At the ωB97X-D3(BJ) level, the transition state of the gas-phase abstraction Sc(N(CH3)2)3 + OH → Sc(CH3NCH2)(N(CH3)2)2 + H2O (doublet path) shows a breaking C–H bond length of 1.42 Å, a Mayer bond order of the breaking C–H bond of 0.52, an O-H distance (forming bond) of 1.23 Å and a BO_Mayer(O–H) of the forming bond of 0.43.
At the ωB97X-D3(BJ) level, the gas-phase abstraction Rh(MeCp)(chd) + CH3 → Rh(cyclo[CH2CHCHCHCHCH])(MeCp) + CH4 (chd: 1,3-cyclohexadiene) shows a length of the first reactant's carbon–hydrogen bond undergoing reaction of 1.11 Å, a MBO(C–H) for the reacting bond in the first reactant of 0.94, a Hirshfeld partial charge on the Rh atom of the first reactant of 0.33 e and a C Hirshfeld charge (reaction site, first reactant) of -0.08 e.
According to ωB97X-D3(BJ), the transition state of the gas-phase abstraction SiH(CH3)3 + CH3 → SiH(CH2)(CH3)2 + CH4 (doublet path) has a breaking C–H bond length of 1.32 Å, a Mayer bond order of the breaking C–H bond of 0.52, a C-H distance (forming bond) of 1.38 Å and a BO_Mayer(C–H) of the forming bond of 0.51.
At the ωB97X-D3(BJ) level, the reactant complex of the gas-phase abstraction Ni(tmeda)Cl2 + F → Ni(CH3N(CH2)CH2CH2N(CH3)CH3)Cl2 + HF (doublet; tmeda: tetramethylethylenediamine) (remark: spin-contaminated) shows a carbon–hydrogen distance for the bond that the reaction cleaves of 1.09 Å, a bond order (Mayer) of the C–H bond broken on going from reactants to products of 0.95, a d(F–H) for the bond formed by the reaction of 2.11 Å and a MBO of the F–H bond that forms in the reaction of 0.02.
At the ωB97X-D3(BJ) level, the reactant complex for gas-phase oxidative addition of CH₄ to Co(CO)₃ to give CoH(CH₃)(CO)₃ (doublet) shows a carbon–hydrogen distance for the bond that the reaction cleaves of 1.12 Å, a bond order (Mayer) of the C–H bond broken on going from reactants to products of 0.90, a d(Co–C) for the bond formed by the reaction of 2.41 Å, a MBO of the Co–C bond that forms in the reaction of 0.21, a d(Co–H) for the bond formed by the reaction of 1.95 Å and a MBO of the Co–H bond that forms in the reaction of 0.10.
According to ωB97X-D3(BJ), the reactant complex of the gas-phase abstraction Ir(acac)(CO)2 + O → Ir(CH3C(O)CHC(CH2)O)(CO)2 + OH (triplet; acac: acetylacetonate) has a carbon–hydrogen distance for the bond that the reaction cleaves of 1.10 Å, a bond order (Mayer) of the C–H bond broken on going from reactants to products of 0.95, a d(O–H) for the bond formed by the reaction of 4.37 Å and a MBO of the O–H bond that forms in the reaction of 0.00.
According to ωB97X-D3(BJ), the transition state of the gas-phase abstraction Hf(CH3O)4 + CH3 → Hf(CH3O)3(HCHO) + CH4 (doublet path) has a breaking C–H bond length of 1.29 Å, a Mayer bond order of the breaking C–H bond of 0.60, a C-H distance (forming bond) of 1.42 Å and a BO_Mayer(C–H) of the forming bond of 0.46.
According to ωB97X-D3(BJ), the reactant complex of the gas-phase abstraction Cu(dmap)2 + OH → Cu(CH3N(CH3)CHCH(CH3)O)(dmap) + H2O (singlet; dmap: 1-dimethylamino-2-propoxide) has a carbon–hydrogen distance for the bond that the reaction cleaves of 1.09 Å, a bond order (Mayer) of the C–H bond broken on going from reactants to products of 0.90, a d(O–H) for the bond formed by the reaction of 2.45 Å and a MBO of the O–H bond that forms in the reaction of 0.00.